Calculated properties

DFT-r2SCAN predicts that ordered Na0.5Li1.5SnO3 [P1, no. 1] has a highest Gamma-point phonon wavenumber of the calculated cell of 694.2 cm^-1. DFT-PBEsol predicts that OSSi [I2_12_12_1, no. 24] has a highest Gamma-point phonon wavenumber of the calculated cell of 948.1 cm^-1. DFT-PBEsol predicts that NaAuF4 [C2/m] has a highest Gamma-point phonon wavenumber of the calculated cell of 587.9 cm^-1. PET-MAD-S 1.6 (machine-learned potential) predicts that Nb2O6TaW [R3, no. 146] has a highest Gamma-point phonon wavenumber of the calculated cell of 586.7 cm^-1. PET-OMAD-S (machine-learned potential) predicts that copper aluminum disulfide [R-3m, no. 166] has a highest Gamma-point phonon wavenumber of the calculated cell of 478.4 cm^-1. rVV10 gives Pb3S4Se2Sn3 [P1, no. 1] a highest Gamma-point phonon wavenumber of the calculated cell of 214.0 cm^-1 and a mixing energy relative to PbSnSe2 and PbSnS2 in the R3m structure of 4.520 meV/atom. PET-OMat-S+D3(BJ) (machine-learned potential) gives SbSeBr [Cmc21] a highest Gamma-point phonon wavenumber of the calculated cell of 217.5 cm^-1. rigid-ion Morse (force field) gives nickel oxide [R-3m, no. 166] (uniaxial strain ε = -2% along [1-100]) a highest Gamma-point phonon wavenumber of the calculated cell of 730.6 cm^-1, an E(ε) − E(0) of 3.432 meV/atom and an axial stress under uniaxial loading (tensile positive) of -5.979 GPa. MACE-MPA-0 (machine-learned potential) gives CoPd [P4/mmm] (remark: not the ground state) a highest Gamma-point phonon wavenumber of the calculated cell of 176.8 cm^-1. PBE0 predicts that LiAg2NbS4 [P-42m] has a highest Gamma-point phonon wavenumber of the calculated cell of 446.4 cm^-1. PET-OMat-S (machine-learned potential) predicts that CaLaPd2As2 [C2/m] has a highest Gamma-point phonon wavenumber of the calculated cell of 218.9 cm^-1. DFT-PBEsol predicts that ordered W2Al0.5Ga0.5 [Cmmm, no. 65] has a highest Gamma-point phonon wavenumber of the calculated cell of 350.0 cm^-1 and a mixing energy relative to W2Al and W2Ga in the I4/mmm structure of 2.508 meV/atom. DFT-PBEsol gives Al2Na2Po3Te [Fmm2, no. 42] a highest Gamma-point phonon wavenumber of the calculated cell of 308.6 cm^-1 and a mixing energy relative to NaAlPo2 and NaAlTe2 in the I4/mcm structure of 2.338 meV/atom. DFT-HSE06 predicts that CsZnInBr6 [P312] has a highest Gamma-point phonon wavenumber of the calculated cell of 194.8 cm^-1. r2SCAN+D3(BJ)-ATM gives ScF3 [Pm-3m] a highest Gamma-point phonon wavenumber of the calculated cell of 656.6 cm^-1. MACE-MPA-0 (machine-learned potential) predicts that Cd2RuTi3 [P4/mmm, no. 123] (remark: doubtful: it relaxed to a cell whose proportions differ from the given one's by over 8%) has a highest Gamma-point phonon wavenumber of the calculated cell of 242.5 cm^-1.